Calculated properties

Within r²SCAN, Mg1 N1 Zr3 [Pm$\bar{3}$m] is found to have a mean Bader charge on magnesium atoms of 1.43 e, a mean Bader charge on zirconium atoms of 0.28 e and a mean Bader charge on nitrogen atoms of -2.26 e.

Al4 Ni1 [C2/c] was studied in r²SCAN, where its mean Bader charge on nickel atoms equals -3.71 e and its mean Bader charge on aluminum atoms equals 0.93 e.

Within r²SCAN, Au1 Se4 Y5 [I4/m] is found to have a mean Bader charge on yttrium atoms of 1.75 e, a mean Bader charge on gold atoms of -2.43 e and a mean Bader charge on selenium atoms of -1.58 e.

Within r²SCAN, Co4Sb3As [Pmm2] is found to have a mean Bader charge on cobalt atoms of -0.07 e, a mean Bader charge on antimony atoms of 0.20 e and a mean Bader charge on arsenic atoms of -0.30 e.

Within r²SCAN, Ag4 Au1 Ca5 [P4/mmm] is found to have a mean Bader charge on calcium atoms of 1.35 e, a mean Bader charge on silver atoms of -1.30 e and a mean Bader charge on gold atoms of -1.53 e.

Within r²SCAN, La10 Sb3 Si3 [P$\bar{6}$2m] is found to have a mean Bader charge on lanthanum atoms of 1.14 e, a mean Bader charge on silicon atoms of -1.97 e and a mean Bader charge on antimony atoms of -1.80 e.

Within r²SCAN, Bi1 In3 Sn4 [Pmn2$_1$] is found to have a mean Bader charge on indium atoms of 0.15 e, a mean Bader charge on tin atoms of -0.05 e and a mean Bader charge on bismuth atoms of -0.27 e.

Cs2 Pt3 S4 [Fmmm] was studied in r2SCAN+rVV10, where its mean Bader charge on cesium atoms equals 0.82 e, its mean Bader charge on platinum atoms equals 0.15 e and its mean Bader charge on sulfur atoms equals -0.52 e.

Within r²SCAN, ordered Ba$_{0.25}$Sr$_{2.75}$AlO$_4$F [P422] is found to have a mean Bader charge on barium atoms of 1.57 e, a mean Bader charge on strontium atoms of 1.60 e, a mean Bader charge on aluminum atoms of 2.53 e, a mean Bader charge on oxygen atoms of -1.62 e and a mean Bader charge on fluorine atoms of -0.87 e.

Within r2SCAN+rVV10, S4 Sn1 Y2 [C2/m] is found to have a mean Bader charge on yttrium atoms of 2.02 e, a mean Bader charge on tin atoms of 1.14 e and a mean Bader charge on sulfur atoms of -1.30 e.

Within r²SCAN, Ca6 Ga2 Sn1 [Immm] is found to have a mean Bader charge on calcium atoms of 1.21 e, a mean Bader charge on gallium atoms of -2.39 e and a mean Bader charge on tin atoms of -2.50 e.

Within r²SCAN, K2Ga3 [I4/mmm] is found to have a mean Bader charge on potassium atoms of 0.73 e and a mean Bader charge on gallium atoms of -0.49 e.

LaIr2Al3 [P6/mmm] was studied in r²SCAN, where its mean Bader charge on lanthanum atoms equals 1.41 e, its mean Bader charge on iridium atoms equals -3.12 e and its mean Bader charge on aluminum atoms equals 1.61 e.

Au1 Ir1 Y2 [P4/mmm] was studied in r²SCAN, where its mean Bader charge on yttrium atoms equals 1.71 e, its mean Bader charge on iridium atoms equals -1.93 e and its mean Bader charge on gold atoms equals -1.50 e.

LaRhS [P-6m2] was studied in r²SCAN, where its mean Bader charge on lanthanum atoms equals 1.60 e, its mean Bader charge on rhodium atoms equals -0.58 e and its mean Bader charge on sulfur atoms equals -1.02 e.

Within r²SCAN, Hf2 Sc1 Ti1 Zr4 [P4/mmm] is found to have a mean Bader charge on scandium atoms of 1.21 e, a mean Bader charge on hafnium atoms of -0.86 e, a mean Bader charge on zirconium atoms of 0.04 e and a mean Bader charge on titanium atoms of 0.37 e.

Within r²SCAN, Mo5 V1 [Cmmm] is found to have a mean Bader charge on vanadium atoms of 0.73 e and a mean Bader charge on molybdenum atoms of -0.15 e.

Within r²SCAN, Yb4Ge3O9F6 [Cmcm] is found to have a mean Bader charge on ytterbium atoms of 2.30 e, a mean Bader charge on germanium atoms of 2.51 e, a mean Bader charge on oxygen atoms of -1.33 e and a mean Bader charge on fluorine atoms of -0.80 e.

Within r²SCAN, Ca5Al2N4 [Cmce] is found to have a mean Bader charge on calcium atoms of 1.40 e, a mean Bader charge on aluminum atoms of 1.15 e and a mean Bader charge on nitrogen atoms of -2.22 e.

Within r²SCAN, Li3PS4 [Pmn21] is found to have a mean Bader charge on lithium atoms of 0.89 e, a mean Bader charge on phosphorus atoms of 1.63 e and a mean Bader charge on sulfur atoms of -1.07 e.

Within r²SCAN, O1 P1 Sm1 Zn1 [R$\bar{3}$m] is found to have a mean Bader charge on samarium atoms of 2.06 e, a mean Bader charge on zinc atoms of 0.65 e, a mean Bader charge on phosphorus atoms of -1.31 e and a mean Bader charge on oxygen atoms of -1.41 e.

Br3 H2 K3 [C2/m] was studied in r2SCAN+rVV10, where its mean Bader charge on potassium atoms equals 0.84 e, its mean Bader charge on hydrogen atoms equals -0.01 e and its mean Bader charge on bromine atoms equals -0.84 e.

Within r2SCAN+U+rVV10, Br12 Cu1 Mn5 [C2/m] is found to have a mean Bader charge on copper atoms of 0.86 e, a mean Bader charge on manganese atoms of 1.35 e and a mean Bader charge on bromine atoms of -0.63 e.

Within r²SCAN, Ni2 Pd1 Te2 [C2/c] is found to have a mean Bader charge on nickel atoms of 0.13 e, a mean Bader charge on palladium atoms of -0.23 e and a mean Bader charge on tellurium atoms of -0.02 e.